crystal; symmetry; system; theory; remark; calculated VBM–CBM gap [eV]; experiment
ZrWMo2N4; P2/m; at 1.5 GPa; DFT (PBEsol); -; 0.00; -
orthorhombic TiHfMg2O6; Pmm2, #25; -; RPBE; -; 2.98; -
orthorhombic HgCuAgI4; P222, #16; -; PBE+D3; -; 0.55; -
rhombohedral AgPO3; R3m, #160; -; DFT-LDA; -; 0.96; -
monoclinic Si3GeC2; Cc, #9; -; HSE06 hybrid DFT; -; 0.85; -
trigonal CoMn2O3; P-3m1, #164; -; DFT (PBE); doubtful: the gap is so narrow that the bands may be crossed or inverted; 0.04; -
WMoS4; -; sheet, -0.75% uniaxial strain along a shortest lattice vector; HSE06 hybrid DFT; -; 2.27; -
orthorhombic Nb2CN; Amm2, #38; -; DFT (PBEsol); -; 0.00; -
orthorhombic FeSbO4; Cmmm, #65; -; HSE06 hybrid DFT; -; 3.20; -
chalcopyrite GaAgTe2; -; -; WC; -; 0.21; band gap 1.32 eV (chalcopyrite, 300 K)
trigonal Al3B5N8; P3m1, #156; -; revTPSS; -; 0.00; -
rhombohedral WSTe; R3m, #160; -; HSE06@PBE; -; 0.89; -
rhombohedral AgLi4Cl5; R-3m, #166; -; DFT (PBE); -; 3.20; -
triclinic SiPCl; P1, #1; uniaxial strain ε = -1.6% along [001]; HSE06@PBE; -; 1.34; -
trigonal HfPI; P3m1, #156; -; DFT-LDA; -; 1.34; -
ZnO; -; uniaxial strain ε = +1.2% along [0001]; GW (G0W0@PBEsol); -; 1.83; unstrained ZnO (P63mc): band gap 3.37 eV (300 K)
monoclinic ZnHgCd4Se6; Cm, #8; under an applied pressure of 4 GPa; HSE06@PBE; -; 1.18; -
trigonal Sb2PI; P3m1, #156; under an applied pressure of 3 GPa; DFT-LDA; -; 0.00; -
tetragonal ZrNbSr2O6; I4/m, #87; -; DFT (PBEsol); -; 0.00; -
cubic Ti2C; -; -; DFT (PBEsol); -; 0.00; -
orthorhombic TiBaO3; Amm2, #38; -; HSEsol; -; 3.81; TiBaO3 (tetragonal, P4mm): band gap 3.2 eV (approximate)
monoclinic CrMoSe6; Pm, #6; under an applied pressure of 3 GPa; DFT-LDA; -; 0.00; -
rhombohedral InF3; R-3c, #167; -; HSE06 hybrid DFT; -; 6.11; band gap 8.2 eV
rhombohedral HgCdSe2; R3m, #160; lattice parameters set to CdHgS2 values; mBJ; -; 0.96; -